Computed values

HfVS2Se2 in Pm, No. 6, 2D sheet, 1 layer / HSE06+D3(BJ) (remark: doubtful: it includes the strain energy of another functional's geometry) / ΔHf -1.1 eV atom⁻¹
K3Na2I5 in Immm, No. 71, (010)-oriented surface, 10.3 Å film / HSE06 / ionization energy 6.4 eV
LiHFeAsO5 in P-1, No. 2, N on the O site (N_O) (site 4 of 5), 1 in 20 / BEEF-vdW (remark: not the ground state; doubtful: it includes the strain energy of another functional's geometry) / substitution energy 4.1 eV
BeAg2GeS4 in I-4, No. 82, In on the Ge site (In_Ge), 1 in 4 / HSE06 / calculated widest band gap in the vicinity of the Fermi level 2.480 eV / calculated energy gap between occupied and unoccupied states 0.000 eV